First-principles data

Q: What does r2SCAN+U give for NaMnO2 (space group I41/amd)?
A: The ΔE_f is -1.93 eV atom⁻¹.

Task: estimate the r2SCAN+U result for CdCr2O7 (space group Pnnm) (no spin).
Answer: atomic volume 19.7 Å³ per atom

Task: estimate the r2SCAN+rVV10 result for SnNaN (space group P63mc).
Answer: net magnetic moment μ 0.00 μ_B/atom

Q: What does GW (G₀W₀@HSE06) give for Ba8O18 (space group Fmmm) (start: HSE06)?
A: The calculated bandgap energy is 1.77 eV.